Calculated properties

Crystal; Symmetry; Case; Method; Remark; Energy of substitution [eV]
Fe6 Ga6 Sc1; C2/m, monoclinic; Al_Ga (site 2 of 3), 1 in 12; DFT (PBEsol); doubtful: it relaxed to a cell whose proportions differ from the given one's by over 8%; -0.19
C1 Hf3 N4 Zr2; C2/m, monoclinic; W_Zr, 1 in 6; PET-OMat-S (machine-learned potential); -; 2.75
Ni4 U1 Zn1; F-43m, cubic; Li_Zn, 1 in 4; PBEsol+SOC; -; 0.47
Ag1 Mn1 Se2; R3m, rhombohedral; Mg_Mn, 1 in 7; DFT (PBEsol); not the ground state; -1.62
K1 O2 Tl1; R-3m, rhombohedral; S_O, 1 in 26; DFT (r2SCAN); -; 1.68
fergusonite YNbO4; C2/c; Bi substituting for Y, 1 in 4; optB88-vdW; doubtful: it includes the strain energy of another functional's geometry; 6.75
C3 Hf1 Nb2 W1; R3m, rhombohedral; Mo_Nb (3-fold site), 1 in 14; MS0; doubtful: it includes the strain energy of another functional's geometry; 0.46
Al2 C3 Th2; Pnnm, orthorhombic; Zr_Th, 1 in 8; DFT (PBEsol); -; 0.40
beryllium selenide (BeSe); P4/nmm, tetragonal; I_Se, 1 in 16; r2SCAN+D3(BJ); -; 3.12
Au1 H1 Te1; P-1, triclinic; I_Te, 1 in 12; PET-MAD-S 1.6 (machine-learned potential); doubtful: it includes the strain energy of another functional's geometry; 0.21
C1 V2; P-3m1, trigonal; Ge_C, 1 in 9; hybrid DFT (HSE06); doubtful: it includes the strain energy of another functional's geometry; 5.04
Cl6 In2 Na1 Sc1; R3, rhombohedral; Mg_In (site 2 of 2), 1 in 8; DFT (r2SCAN); -; -0.32